compound  system  method  remark  result
amorphous SiO2 with 4.1 OH per nm²  reaction O-H* + Si(OH)(OtBu)3 → O-Si(OtBu)3* + H2O (Si(OH)(OtBu)3 = tris(tert-butoxy)(hydroxy)silane), 1.45 nm² cell, gas at 10 Pa  transition-state theory on ωB97M-V//r2SCAN+rVV10  r2SCAN+rVV10 missed its lab check on sticking probabilities; one patch of a glass that a learned potential made; the slab has a lower form; with estimated vibrations  common logarithm of the forward reaction rate coefficient (per second, from the adsorbed state) at 250 °C -3.4
CH3O adsorbed on Si-terminated IrSi(011) (axes b < a < c)  -  rev-vdW-DF2  -  net Bader charge of the adsorbate -0.79 e; ΔΦ upon adsorption (1 adsorbate per 1.57 nm²) -0.10 eV; highest adsorbate normal-mode frequency (harmonic approximation) 3019 cm^-1
wurtzite Al₀.₇₅Sc₀.₂₅N with 8.33% B on the cation sublattice  (0001) film, 0% biaxial strain, Al₃₂Sc₁₂B₄N₄₈ SQS cell, homogeneous polarization switching via the h-BN-like structure  LDA  -  c-axis spontaneous polarization, half the polarization change on switching 122.1 μC/cm²
TiO₂ (anatase, 16 f.u.) with Be on 1 of the Ti sites and F on 2 of the O sites  most favorable arrangement found, P1 symmetry, no external stress, a ≤ b in the ideal anatase frame  LDA  not checked against measurements; the cell is polar, so this may be a frozen ferroelectric's response; includes local shifts around the defects  ionic polarization calculated from formal charges 4.0 μC/cm²
HBr-covered AlN(101̄0) (6.5 HBr/nm², initially bare)  removal of one surface atom as NH3(g), surface area of 0.93 nm² per cell  rev-vdW-DF2//r2SCAN+rVV10  not checked against measurements; an upper bound  energy cost of removal at the easiest site found, with any ligands abstracted from the surface 3.56 eV
m-ZrO₂ (1̄11) slab in vacuum (P21/c, 5 cation layers)  2 O per face in a 44 Å² surface unit cell, each replaced with 2 F  r2SCAN+rVV10  not checked against measurements; the k-mesh can miss a band edge  higher of the two faces' vacuum levels minus the valence band edge energy 9.08 eV; ionisation potential referenced to the lower of the two faces' vacuum levels 8.29 eV; depth of the conduction band minimum below the higher of the two surface vacuum levels 4.83 eV; EA (lower-vacuum-level face) 4.04 eV; calculated E_gap (counting any surface states) 4.25 eV
a free-standing (001) film of 12 cation layers cut from monoclinic (P21/c) Hf0.5Zr0.5O2  Hf and Zr in alternate planes, bare  LDA on r2SCAN+rVV10 geometries  not checked against measurements  surface energy γ (mean of both faces) 1.92 J/m²; E_rel (reference: bulk monoclinic P21/c) 265.3 meV per cation; parent bulk phase energy with the monoclinic (P21/c) bulk set to zero 0.3 meV per cation; magnitude of the vacuum-level step across the film 0.26 eV
the gas-phase dissociative ionization e⁻ + TiEtCl → TiCl + C2H5⁺ + 2 e⁻  -  PBE0-D3(BJ)//ωB97X-D3(BJ)  not checked against measurements  thermochemical reaction threshold ΔE(0 K) 10.62 eV
a-InGaO (In:Ga = 1:1)  O atom (neighbours Ga at 1.97 Å (which has 5 O), In at 2.13 Å (6 O), In at 2.19 Å (6 O); 2.42 Å from the defect) at interstitial H (charge -1; as H on metal; nearest metals Ga at 1.6 Å, Ga at 2.0 Å, Ga at 2.8 Å, In at 3.2 Å and In at 3.2 Å)  r2SCAN  not checked against measurements; a learned potential made the glass; usually not the lowest form at this charge; without the cell's charged background, about 0.2 eV higher per unit of positive charge; with the core hole its sign may differ  ΔE_B(O 1s, initial state) with respect to the pristine-film O average -0.16 eV; ΔE_B(O 1s, initial state) with respect to the same site in the defect-free cell -0.56 eV
underdense amorphous InGaZnO₄ of density 5.53 g/cm³  In atom (neighbours O at 2.09, 2.11, 2.17, 2.18, 2.21 and 2.47 Å; nearest metal Zn at 2.77 Å), no defects, quench #2  r2SCAN ΔSCF  not checked against measurements; a learned potential made the glass  In 3d core-level binding energy shift relative to the In average in the defect-free film 0.18 eV
polar orthorhombic (space group No. 29) ZrO₂ co-substituted with La (6.25% of cation sites) and Ti (3.12% of cation sites) plus compensating O-site vacancies (1.56% of O sites)  zero stress, one Zr₂₉La₂TiO₆₃ SQS supercell, coherent switching, oxygen moving across the cation planes, Pbcm pathway  r2SCAN+rVV10  -  volume per cation site at the transition state 33.62 Å3; calculated E_gap (at the transition state) 3.47 eV
pristine Ru(0001) slab  band of the in-plane vibration of H bonded to three Ru (2 modes per cell) at the reacting site before the step F* + H* → HF (earlier: HF dissociates at a bond to H), in-plane cell area of 1.0 nm²  PBEsol  such values missed their lab check in r2SCAN+rVV10  intensity-weighted mean harmonic frequency 822 cm^-1
gaseous SiF3(NHMe)  name: trifluoro(methylamino)silane  B2GP-PLYP-D3(BJ)//ωB97X-D3(BJ)  not checked against measurements; the ion is at best metastable  vertical detachment energy of the anion 1.71 eV
Ga-doped rutile TiO₂ with 2 Ga replacing Ti and 1 O vacancy per 8 formula units  most stable configuration found, (110)-oriented film, +2% in-plane biaxial strain, P1 symmetry  r2SCAN+rVV10  not checked against measurements; for one orientation of the dopants  ⟨Ga–X⟩ bond length 1.940 Å; shortest bond distance involving gallium 1.880 Å; effective coordination number of Ga 4.9; maximum deviation of gallium from its ideal crystallographic position 0.37 Å; ⟨Ti–X⟩ bond length 1.943 Å; shortest bond distance involving titanium 1.760 Å
gas-phase reaction Ti(NMe2)4 + H2O → Ti(NMe2)3(OH) + HNMe2  -  r2SCAN-D4//PBE0-D3(BJ)  not checked against measurements  reaction enthalpy ΔH_r at T = 298 K -52.8 kJ mol⁻¹
polar orthorhombic (Pca21) HfO2 with Al on 6.25% of the cation sites and Nb on 6.25% of the cation sites  (001) film at -2% biaxial strain, one quasi-random Hf28Al2Nb2O64 cell, single domain, axis 1 the long one and 3 along the polarization as counted from fluorite  LDA  not checked against measurements  elastic constant C44 95 GPa; elastic constant C55 99 GPa; elastic constant C66 126 GPa